First-principles data

r2SCAN run on cubic K3AlF6, started as Immm finished: total-energy difference E − E_Fm-3m = 0.02 meV atom⁻¹
r2SCAN run on Sr2MnNbO6 in Fm-3m, #225, started as I4/mmm (remark: doubtful: the cell's symmetry or starting geometry may have kept it from a lower structure) finished: total-energy difference E − E_Fm-3m = 0.00 meV atom⁻¹
MACE-MPA-0 (machine-learned potential) run on MnCu2Ga in F-43m finished: total-energy difference E − E_Fm-3m = 21.20 meV atom⁻¹
TM run on Cu2Ge in Pnma, #62 (remark: doubtful: it includes the strain energy of another functional's geometry) finished: total-energy difference E − E_Fm-3m = -168.2 meV atom⁻¹
HSE06 run on Ni2CuSn in P4/mmm, #123 (remark: doubtful: it includes the strain energy of another functional's geometry) finished: total-energy difference E − E_Fm-3m = 40.07 meV atom⁻¹
PBEsol run on AuPF6 in C2/c, #15 finished: total-energy difference E − E_Fm-3m = -52.39 meV atom⁻¹
SevenNet-0 (machine-learned potential) run on PtNiAl2 in P4/mmm, #123 (remark: doubtful: it relaxed to a cell whose proportions differ from the given one's by over 8%) finished: total-energy difference E − E_Fm-3m = 28.07 meV atom⁻¹
r2SCAN+D3(BJ) run on K2SnI6 in P21/c (remark: doubtful: it includes the strain energy of another functional's geometry) finished: total-energy difference E − E_Fm-3m = -39.28 meV atom⁻¹